{"compound": "reaction Ti(N(CH3)2)4* → Ti(CH3NCH2)(N(CH3)2)3* + H* on Si/Ti-terminated Ti5Si3(0001)", "method": "harmonic transition-state theory on rev-vdW-DF2", "remark": "this method missed its lab check on barriers; the program warned about an electronic state", "log10 of the forward rate constant in s⁻¹ at 200 °C": 7.8, "log10 of the forward rate constant in s⁻¹ at 300 °C": 8.5, "log10 of the forward rate constant in s⁻¹ at 400 °C": 9.0, "log10 of the reverse reaction rate per site in s⁻¹ at unit coverages and 300 °C": -2.1, "log10 of the fraction of gas-phase collisions with the surface that lead to reaction at 300 °C": 0.0}
{"compound": "the gas-phase ligand exchange AlH2F + SiH4 → AlH3 + SiH3F", "method": "r2SCAN-D4//ωB97X-D3(BJ)", "remark": "not checked against measurements", "ΔH_rxn at 298 K [kJ/mol]": 67.2}